DFT results

We ran r²SCAN+rVV10 on the band of the bend of CH bonded to two C and Ru (the 2nd highest in wavenumber of 6 such; one mode per cell) at the reacting site after the step O-H* + RuCpEt(CO)2 → O-Ru(C5H5)(CO)2* + C2H6 on α-cristobalite SiO2(101) with 4.9 single silanols per nm² (1.6 nm² cell) (remark: not checked against measurements; the product may have lower forms) and found that its infrared intensity per cell for polarization perpendicular to the surface is 0.0 km/mol.